Relaxed structures from a DFT study of interstitial Al in AlN (P63mc)

They can include metastable forms, forms that only their symmetry keeps from distorting, and reference structures, such as a clean host or a free molecule. Many lattices were held, and may come from another functional. Learned potentials proposed many of the starting structures, and made any amorphous part.

A supercell with the defect (37 Al and 36 N atoms, charge -1), relaxed in r2SCAN:
73
Lattice="-7.7678 -2.6908 -4.9789 7.7678 2.6908 -4.9789 4.6607 -8.0725 4.9789" pbc="T T T"
N 1.472 -0.849 -8.109
N -1.593 -0.878 -8.001
Al -0.001 -1.775 -7.425
Al -3.096 -1.547 -7.101
Al 4.813 -1.195 -5.968
N 3.033 -1.945 -5.911
N 4.672 0.892 -5.677
N 1.588 -4.523 -5.577
N 4.676 -4.483 -5.572
N -1.467 -4.527 -5.457
N 0.062 -1.743 -5.542
N -3.087 -1.65 -5.267
Al -3.099 -3.568 -5.187
Al 1.543 -6.297 -4.964
Al 4.649 -6.267 -4.969
Al 3.123 -3.56 -5.019
Al 0.085 -3.54 -5.026
Al 6.173 1.759 -4.956
Al -1.445 -0.836 -4.887
Al 1.82 -0.849 -4.862
Al 4.262 -0.458 -3.979
N -1.564 -6.392 -3.18
N 0.083 -3.535 -3.165
N 1.54 -6.259 -3.063
N 4.637 -6.245 -3.085
N 3.103 -3.526 -3.081
N 6.219 -3.549 -3.071
N 7.769 -0.894 -3.057
N 7.692 -6.262 -3.034
N -3.079 -3.625 -3.01
N -1.546 -0.863 -3.03
N 1.429 -0.895 -2.905
Al -4.774 -4.56 -2.76
Al -1.398 -4.58 -2.838
Al -3.132 -1.735 -2.605
Al -3.11 -7.192 -2.5
Al 6.164 -7.172 -2.456
Al -0.019 -7.14 -2.452
Al 3.105 -7.132 -2.477
Al 1.554 -4.463 -2.488
Al 7.757 -4.484 -2.458
Al 4.653 -4.449 -2.52
Al 9.323 -1.818 -2.487
Al 6.192 -1.748 -2.47
Al -0.068 -1.816 -2.434
Al 2.977 -1.777 -2.336
N 4.619 -0.735 -2.207
N -1.288 -4.674 -0.991
N -1.565 -9.847 -0.563
N -0.005 -7.184 -0.555
N 6.166 -7.157 -0.586
N 3.107 -7.149 -0.58
N 1.544 -4.499 -0.597
N 4.655 -4.488 -0.64
N 7.792 -4.548 -0.576
N 10.874 -4.5 -0.549
N -0.069 -1.837 -0.547
N 3.02 -1.838 -0.417
Al 6.233 -3.66 -0.056
Al 7.759 -6.383 0.034
Al 1.542 -6.282 0.014
Al 4.657 -6.267 0.008
Al -1.551 -6.236 -0.017
Al 3.093 -3.656 -0.018
Al -0.068 -3.634 -0.012
Al 1.459 -0.886 -0.011
Al -0.063 -8.924 0.091
N 3.104 -3.696 1.828
N 1.545 -6.303 1.914
N 4.656 -6.286 1.913
N 7.803 -6.248 1.996
Al 3.109 -7.168 2.533
Al 6.208 -7.17 2.527

A supercell with the defect (37 Al and 36 N atoms, charge -1), relaxed in HSE06:
73
Lattice="-7.7678 -2.6908 -4.9789 7.7678 2.6908 -4.9789 4.6607 -8.0725 4.9789" pbc="T T T"
N 1.47 -0.848 -8.11
N -1.594 -0.88 -8.002
Al -0.003 -1.775 -7.427
Al -3.096 -1.55 -7.103
Al 4.817 -1.195 -5.971
N 3.034 -1.94 -5.913
N 4.667 0.892 -5.679
N 1.59 -4.52 -5.576
N 4.676 -4.482 -5.57
N -1.466 -4.527 -5.451
N 0.061 -1.742 -5.543
N -3.087 -1.652 -5.268
Al -3.099 -3.568 -5.183
Al 1.543 -6.294 -4.965
Al 4.648 -6.267 -4.97
Al 3.125 -3.555 -5.019
Al 0.087 -3.537 -5.026
Al 6.168 1.756 -4.957
Al -1.446 -0.835 -4.888
Al 1.819 -0.849 -4.863
Al 4.255 -0.47 -3.98
N -1.564 -6.393 -3.18
N 0.083 -3.534 -3.165
N 1.539 -6.258 -3.063
N 4.636 -6.244 -3.085
N 3.103 -3.524 -3.08
N 6.219 -3.547 -3.07
N 7.767 -0.895 -3.057
N 7.691 -6.262 -3.035
N -3.078 -3.624 -3.011
N -1.547 -0.862 -3.031
N 1.429 -0.899 -2.903
Al -4.774 -4.559 -2.762
Al -1.397 -4.58 -2.842
Al -3.133 -1.734 -2.606
Al -3.11 -7.191 -2.498
Al 6.164 -7.172 -2.455
Al -0.019 -7.141 -2.452
Al 3.104 -7.132 -2.478
Al 1.554 -4.463 -2.488
Al 7.758 -4.483 -2.46
Al 4.653 -4.448 -2.522
Al 6.196 -1.752 -2.458
Al 9.323 -1.818 -2.487
Al -0.071 -1.816 -2.433
Al 2.974 -1.781 -2.326
N 4.62 -0.743 -2.206
N -1.284 -4.674 -0.994
N -1.565 -9.847 -0.566
N -0.005 -7.184 -0.555
N 6.168 -7.155 -0.584
N 3.107 -7.149 -0.581
N 1.545 -4.499 -0.597
N 4.655 -4.488 -0.641
N 7.792 -4.544 -0.578
N 10.874 -4.5 -0.549
N -0.072 -1.837 -0.546
N 3.02 -1.838 -0.411
Al 6.233 -3.661 -0.056
Al 7.761 -6.376 0.028
Al 1.542 -6.283 0.013
Al 4.657 -6.266 0.008
Al -1.551 -6.233 -0.016
Al 3.093 -3.658 -0.017
Al -0.068 -3.633 -0.013
Al 1.456 -0.885 -0.012
Al -0.064 -8.924 0.09
N 3.104 -3.696 1.829
N 1.545 -6.302 1.914
N 4.656 -6.286 1.913
N 7.805 -6.249 1.991
Al 3.109 -7.168 2.533
Al 6.212 -7.171 2.522

A supercell with the defect (37 Al and 36 N atoms, charge -1), relaxed in PBEsol:
73
Lattice="-7.7678 -2.6908 -4.9789 7.7678 2.6908 -4.9789 4.6607 -8.0725 4.9789" pbc="T T T"
N 1.465 -0.841 -8.109
N -1.601 -0.886 -8.005
Al -0.005 -1.774 -7.432
Al -3.105 -1.556 -7.104
Al 4.824 -1.155 -6.011
N 3.047 -1.922 -5.916
N 4.674 0.876 -5.718
N 1.601 -4.518 -5.573
N 4.677 -4.478 -5.563
N 0.073 -1.734 -5.547
N -1.457 -4.531 -5.434
N -3.088 -1.649 -5.257
Al -3.098 -3.571 -5.158
Al 1.544 -6.295 -4.963
Al 4.646 -6.266 -4.97
Al 0.098 -3.533 -5.032
Al 3.132 -3.543 -5.015
Al 6.16 1.747 -4.961
Al 1.807 -0.855 -4.867
Al -1.439 -0.829 -4.897
Al 4.266 -0.516 -3.968
N -1.569 -6.401 -3.185
N 0.091 -3.523 -3.171
N 1.536 -6.257 -3.062
N 4.634 -6.246 -3.085
N 3.102 -3.522 -3.077
N 6.221 -3.546 -3.062
N 7.681 -6.26 -3.042
N -3.079 -3.621 -3.041
N -1.537 -0.855 -3.04
N 7.771 -0.895 -3.048
Al -1.391 -4.582 -2.877
N 1.436 -0.897 -2.907
Al -4.778 -4.558 -2.782
Al -3.133 -1.724 -2.649
Al -3.109 -7.19 -2.49
Al 3.1 -7.134 -2.482
Al 1.55 -4.463 -2.485
Al 7.759 -4.486 -2.459
Al 4.653 -4.45 -2.525
Al 9.326 -1.819 -2.483
Al 6.16 -7.17 -2.45
Al -0.023 -7.134 -2.447
Al -0.071 -1.815 -2.432
Al 6.2 -1.754 -2.448
Al 2.967 -1.79 -2.304
N 4.615 -0.757 -2.178
N -1.285 -4.666 -1.017
N -1.569 -9.845 -0.572
N -0.014 -7.173 -0.551
N 6.169 -7.16 -0.576
N 3.105 -7.145 -0.586
N 7.801 -4.559 -0.576
N 1.537 -4.497 -0.593
N 4.654 -4.489 -0.644
N 10.872 -4.506 -0.545
N -0.071 -1.838 -0.544
N 3.014 -1.84 -0.387
Al 6.238 -3.675 -0.061
Al 7.775 -6.396 0.035
Al 1.539 -6.282 0.014
Al 4.656 -6.265 0.011
Al -1.56 -6.212 -0.012
Al 3.091 -3.666 -0.014
Al -0.08 -3.634 -0.006
Al 1.448 -0.879 -0.012
Al -0.074 -8.917 0.082
N 3.106 -3.7 1.834
N 1.546 -6.303 1.916
N 4.654 -6.284 1.915
N 7.801 -6.244 1.994
Al 3.11 -7.166 2.536
Al 6.211 -7.166 2.517

A supercell with the defect (37 Al and 36 N atoms, charge -1), relaxed in RPBE:
73
Lattice="-7.7678 -2.6908 -4.9789 7.7678 2.6908 -4.9789 4.6607 -8.0725 4.9789" pbc="T T T"
N 1.464 -0.841 -8.112
N -1.598 -0.883 -8.004
Al -0.004 -1.773 -7.43
Al -3.101 -1.55 -7.1
Al 4.823 -1.18 -6.001
N 3.038 -1.927 -5.921
N 4.672 0.872 -5.699
N 1.601 -4.519 -5.574
N 4.677 -4.479 -5.563
N 0.073 -1.733 -5.544
N -1.457 -4.53 -5.438
N -3.087 -1.649 -5.254
Al -3.096 -3.57 -5.16
Al 1.544 -6.295 -4.963
Al 4.647 -6.267 -4.971
Al 0.097 -3.532 -5.035
Al 3.132 -3.543 -5.014
Al 6.162 1.748 -4.957
Al 1.816 -0.854 -4.86
Al -1.438 -0.83 -4.892
Al 4.268 -0.498 -3.976
N -1.57 -6.403 -3.186
N 0.091 -3.524 -3.173
N 1.536 -6.256 -3.061
N 4.634 -6.245 -3.085
N 3.103 -3.522 -3.078
N 6.222 -3.546 -3.063
N 7.682 -6.262 -3.035
N -3.079 -3.623 -3.041
N -1.543 -0.858 -3.033
N 7.771 -0.894 -3.049
Al -1.391 -4.583 -2.879
N 1.428 -0.896 -2.904
Al -4.779 -4.558 -2.785
Al -3.135 -1.73 -2.636
Al -3.11 -7.19 -2.491
Al 3.101 -7.133 -2.481
Al 1.551 -4.461 -2.485
Al 7.759 -4.486 -2.459
Al 4.652 -4.449 -2.526
Al 6.197 -1.751 -2.459
Al 9.326 -1.819 -2.484
Al 6.159 -7.172 -2.449
Al -0.023 -7.134 -2.446
Al -0.074 -1.817 -2.43
Al 2.971 -1.782 -2.319
N 4.621 -0.748 -2.187
N -1.278 -4.672 -1.018
N -1.567 -9.844 -0.571
N 6.167 -7.16 -0.576
N 3.105 -7.146 -0.583
N 7.801 -4.558 -0.576
N 1.537 -4.497 -0.593
N 4.654 -4.489 -0.645
N -0.013 -7.177 -0.55
N 10.872 -4.507 -0.544
N -0.073 -1.84 -0.542
N 3.017 -1.838 -0.395
Al 6.237 -3.673 -0.064
Al 7.769 -6.391 0.035
Al 1.539 -6.281 0.014
Al 4.655 -6.264 0.012
Al -1.56 -6.215 -0.01
Al 3.092 -3.663 -0.019
Al -0.08 -3.634 -0.005
Al 1.449 -0.88 -0.017
Al -0.073 -8.919 0.087
N 3.106 -3.701 1.83
N 1.546 -6.303 1.916
N 4.653 -6.285 1.916
N 7.803 -6.244 1.993
Al 3.109 -7.167 2.537
Al 6.212 -7.166 2.517
